Simulation summary

hcp Mg (P63/mmc), Si substituting for Mg, 4.17% Si by PBEsol -> near-Fermi-level density of states (DOS, window half-width ≈ 0.4 eV) 0.399 states/eV per atom
HfPt2Se6 (C2/m), sheet, 2 layers by PBE -> CBM depth below vacuum 4.68 eV
orthorhombic ruthenium diboride, neutral vacancy on the B sublattice, 24-atom cell by r2SCAN+rVV10 -> near-Fermi-level density of states (DOS, window half-width ≈ 0.4 eV) 0.197 states/eV per atom
hafnia (P21212), N replacing O (site 3 of 3), 12.5% N by HSE06@PBE (remark: doubtful) -> calculated largest eigenvalue gap in the neighborhood of the Fermi level 2.634 eV [experiment: undoped HfO2 (phase not stated): band gap 5.78 eV]